Computed values

Within optB88-vdW, Tl substituting for In in chalcopyrite CuInSe2 in I-42d (1 in 8) is found to have a theoretical E_LUMO − E_HOMO of 0.000 eV. A titanium atom occupying an indium lattice site (Ti(In)) (site 2 of 5) in monoclinic As₂GaIn₅Sb₄ in No. 8 (substitution level 1/15) was studied in DFT (PBEsol) (remark: doubtful: the moment doesn't fit the electron count, so bands are partly filled on this k-mesh), where its theoretical E_LUMO − E_HOMO equals 0.000 eV. Within HISS, a germanium atom occupying an iodine lattice site (Ge(I)) (site 2 of 2) in a sheet of I₄InLiO₁₂ (substitution level 1/8) is found to have a theoretical E_LUMO − E_HOMO of 2.492 eV, a total spin magnetic moment of the cell of 1 Bohr magnetons and a highest spin moment of any atom of 0.441 Bohr magnetons. Within r²SCAN+rVV10, the neutral oxygen vacancy (V(O)) (site 4 of 4) in monoclinic CdO₄Sn₃ in No. 11 (32-atom simulation cell) is found to have a theoretical E_LUMO − E_HOMO of 0.038 eV.